formula, symmetry, case, functional, remark, result
MgLaSn, #194, -, DFT (PBEsol), -, average DOS within approximately ±0.4 eV of the Fermi level 0.393 states/eV per atom
CaMnAsH (100), #129, film 7.6 angstroms in thickness, DFT (r2SCAN), -, magnetic moment 1.15 Bohr magnetons per atom
Ba2LaRuO6, #148, "Pb on the Ru site, on 1 of 4 sublattice sites", DFT (r2SCAN), not the ground state, cell length a 6.133 Å; c-axis lattice parameter 14.79 Å; mean distance between the dopant and its 6 nearest neighbours 2.158 Å; volumetric strain based on volume per atom 2.370 %
InSnI3 (110), #12, film 4.3 angstroms in thickness, hybrid DFT (HSE06), -, conduction band minimum below the vacuum level 3.07 eV
PdPtSi2, #31, -, r2SCAN+rVV10+SOC, -, formation enthalpy -0.60 eV atom⁻¹
TiMoAl4, #119, "vanadium on the Mo site, on 1 of 4 sublattice sites", MACE-MPA-0 (machine-learned potential), -, substitution energy E_sub -0.04 eV
SrLaIr2Ge4 (010), #38, film 8.8 angstroms in thickness, DFT (r2SCAN), -, mean nearest-neighbour (NN) spacing 2.608 Å; slab thickness between the outermost nuclei 7.218 Å; minimum interatomic distance 2.371 Å
NiZnGeO4, Cmcm, -, optB88-vdW, not the ground state, max. atomic spin moment ms 1.595 Bohr magnetons
BaAg2Sn2, I4/mmm, "Rb substituting for Ba, 1 in 5", DFT (r2SCAN), -, substitution energy E_sub 1.89 eV
In6AlSb7, #8, "Pb on the In site (site 4 of 6), on 1 of 18 sublattice sites", DFT (r2SCAN), -, substitution energy E_sub 1.09 eV
Nb2W2Mo (010), #42, film 4.5 angstroms in thickness, DFT-LDA, doubtful: it includes the strain energy of another functional's geometry, E_surf 3.22 J/m2
MgY2S3 (11-20), #164, film 7.6 angstroms in thickness, MS0, doubtful: it includes the strain energy of another functional's geometry, E_surf 1.00 J/m2